DFT results

Hartree-Fock run on CuPt-ordered In0.5Al0.5P, external pressure of 4 GPa finished: calculated minimum direct energy gap = 8.665 eV [lab value: In0.5Al0.5P (alloy, F-43m): smallest direct gap 2.61 eV (film, 6e+17 carriers per cm³, p-type cladding layer in laser structure, photoreflectance)]
PBEsol run on cubic RbSrMgIn (space group F-43m), fixed BaSrMgIn cell finished: density of states within about 0.2 eV of the Fermi energy = 0.873 states/eV per atom, average electron speed at the Fermi level = 3.910 10⁵ m/s, ħω_p (directional average) = 3.292 eV, orientationally averaged ρλ figure of merit = 20.20 10⁻¹⁶ Ω m²
r²SCAN+rVV10 run on VWSe2Te2 (space group P3m1), on the lattice of TaWSe2Te2 finished: avg. NN distance rNN = 2.594 Å, ⟨d⟩ from the V site to its 6 NNs = 2.607 Å
r2SCAN run on half-Heusler TaPtGa, uniaxially strained by +1% along [110] finished: density ρ = 13.52 g/cm^3, avg. NN distance rNN = 2.605 Å, distance from platinum to the closest atom in its first coordination shell = 2.605 Å, maximum distance from Pt to its first-shell neighbors = 2.616 Å, ⟨ε⊥⟩ = -0.305 %